formula & symmetry & case & functional & mean screening shift of Rh 3d5/2 [eV] \\
\hline
NaRh$_2$P$_2$ & I4/mmm & element: Rh & r²SCAN & 0.28 \\